N12 run on PtCu3 (space group Pm-3m), V substituting for Pt, 1 in 8 finished: density of states within about 0.4 eV of the Fermi level = 0.460 states/eV per atom, spin polarisation near the Fermi level = 12.97 %, largest spin moment on one atom = 1.938 μB
MS-PBEl run on hexagonal Al₅Ba₅P (space group P6̄m2) finished: density of states within about 0.4 eV of the Fermi level = 0.351 states/eV per atom
SOGGA run on tetragonal C₅HfZr₄ (space group I4/mmm), neutral zirconium antisite on the hafnium site, periodic cell with 50 atoms finished: density of states within about 0.4 eV of the Fermi level = 0.145 states/eV per atom
HSE06 run on tetragonal In₅LaRu (space group P4/mmm), neutral indium antisite on the ruthenium site, periodic cell with 28 atoms finished: density of states within about 0.4 eV of the Fermi level = 0.345 states/eV per atom
TM run on trigonal Co₁₁Pd₃ (space group P3m1), zinc atom occupying a cobalt lattice site (site 9 of 11), 3.03% Zn doping finished: density of states within about 0.4 eV of the Fermi level = 0.831 states/eV per atom, spin polarisation near the Fermi level = -61.35 %, net spin moment of the cell = 57.48 μB, largest spin moment on one atom = 1.825 μB
HSE06 run on tetragonal Ag₂Mo₅ (space group I4/mmm), copper atom occupying a silver lattice site, sublattice concentration 1/10 (remark: doubtful: the cells may differ in a second way, such as a distortion that only some of them made, so their differences needn't come from the stated change) finished: density of states within about 0.4 eV of the Fermi level = 0.484 states/eV per atom
PBEsol run on rock salt indium monophosphide, germanium atom occupying a phosphorus lattice site, sublattice concentration 1/16 finished: density of states within about 0.4 eV of the Fermi level = 0.488 states/eV per atom
r²SCAN+D3(BJ) run on 1T-silicon ditelluride, iodine atom occupying a tellurium lattice site, sublattice concentration 1/36 (remark: doubtful) finished: density of states within about 0.4 eV of the Fermi level = 0.333 states/eV per atom
PBEsol run on orthorhombic Ir₃LaRh₂ (space group Cmmm) finished: density of states within about 0.4 eV of the Fermi level = 1.229 states/eV per atom
r2SCAN run on Zr2Cu2Zn (space group P4/mbm) finished: density of states within about 0.4 eV of the Fermi level = 0.833 states/eV per atom
PBEsol+D3(BJ) run on cubic As₄U₃ (space group I4̄3d), yttrium atom occupying a uranium lattice site, sublattice concentration 1/12 finished: density of states within about 0.4 eV of the Fermi level = 1.939 states/eV per atom, spin polarisation near the Fermi level = 76.46 %, net spin moment of the cell = 20.78 μB, largest spin moment on one atom = 1.698 μB
rVV10 run on triclinic Pt₂Se₃Te (space group P1), neutral platinum vacancy (next to 4 Se and 2 Te), periodic cell with 36 atoms finished: density of states within about 0.4 eV of the Fermi level = 0.381 states/eV per atom
PBEsol run on 12R-Ba₄O₁₂Ru₃Zr finished: density of states within about 0.4 eV of the Fermi level = 0.444 states/eV per atom, spin polarisation near the Fermi level = -22.50 %, largest spin moment on one atom = 0.750 μB
rVV10 run on triclinic S₅Se₃TaW₃ (space group P1), arsenic atom occupying a selenium lattice site (site 3 of 3), sublattice concentration 1/6 finished: density of states within about 0.4 eV of the Fermi level = 0.445 states/eV per atom
r2SCAN run on rutile-type ruthenia finished: density of states within about 0.4 eV of the Fermi level = 0.607 states/eV per atom
HSEsol run on hexagonal As₂BaHf (space group P6₃/mmc) finished: density of states within about 0.4 eV of the Fermi level = 0.104 states/eV per atom
HSE06 run on tetragonal Al₈RhY₂ (space group P4/mmm), zinc atom occupying an aluminum lattice site (site 3 of 3), 3.12% Zn doping finished: density of states within about 0.4 eV of the Fermi level = 0.246 states/eV per atom
PBEsol run on CsRbHgF6 (space group P3m1), neutral Cs interstitial, 27-atom cell finished: density of states within about 0.4 eV of the Fermi level = 0.566 states/eV per atom
vdW-DF-C09 run on cubic Cl₆Cs₂KV (space group Fm3̄m) (remark: doubtful: the average over energy may be far from the value at the Fermi level itself, and can even change the other way) finished: density of states within about 0.4 eV of the Fermi level = 0.413 states/eV per atom
PBEsol run on monoclinic Ir₃Mg₂Zr (space group P2/m), hafnium atom occupying a zirconium lattice site, sublattice concentration 1/8 finished: density of states within about 0.4 eV of the Fermi level = 0.314 states/eV per atom
vdW-DF3-opt1 run on fluorite-type PtSn₂ (space group Fm3̄m) finished: density of states within about 0.4 eV of the Fermi level = 0.377 states/eV per atom
HSE03 run on monoclinic BaBiSbZn (space group C2/m) finished: density of states within about 0.4 eV of the Fermi level = 0.172 states/eV per atom
HSE06 run on orthorhombic CGaNb₃ (space group Cmcm) finished: density of states within about 0.4 eV of the Fermi level = 0.347 states/eV per atom
r2SCAN run on Mg2Tl (space group P31m), neutral Tl vacancy (site 2 of 2), 54-atom cell finished: density of states within about 0.4 eV of the Fermi level = 0.335 states/eV per atom
r²SCAN+D3(BJ) run on trigonal Pt₂Se₃Te₃Ti (space group P3m1), bismuth atom occupying a tellurium lattice site (site 3 of 3), sublattice concentration 1/12 (remark: doubtful: the cells may be in different spin or electronic states, so their differences needn't come from the stated change) finished: density of states within about 0.4 eV of the Fermi level = 0.388 states/eV per atom, spin polarisation near the Fermi level = 29.79 %, net spin moment of the cell = 1.322 μB, largest spin moment on one atom = 0.512 μB
r2SCAN run on tetragonal BaCuNiO₅Y (space group P4mm) finished: density of states within about 0.4 eV of the Fermi level = 0.365 states/eV per atom
HISS run on monoclinic C₆Nb₃V₂W (space group Pm), neutral niobium vacancy (site 1 of 3), periodic cell with 24 atoms finished: density of states within about 0.4 eV of the Fermi level = 0.286 states/eV per atom
r²SCAN+SOC run on monoclinic In₃La₅ (space group C2/c), neutral indium vacancy (next to 2 In and 8 La), periodic cell with 32 atoms finished: density of states within about 0.4 eV of the Fermi level = 1.073 states/eV per atom
HISS run on Al4NAs3 (space group C2), neutral Al interstitial, 48-atom cell finished: density of states within about 0.4 eV of the Fermi level = 0.056 states/eV per atom
HSE06 run on Rh2Pt (space group P-3m1) finished: density of states within about 0.4 eV of the Fermi level = 1.066 states/eV per atom
PBEsol run on cubic FeNb₆Rh (space group Pm3̄), neutral iron antisite on the rhodium site, periodic cell with 32 atoms finished: density of states within about 0.4 eV of the Fermi level = 0.870 states/eV per atom
PBEsol run on tetragonal MnMoNi₁₄ (space group P4/mmm) finished: density of states within about 0.4 eV of the Fermi level = 1.490 states/eV per atom, spin polarisation near the Fermi level = -17.18 %, largest spin moment on one atom = 2.974 μB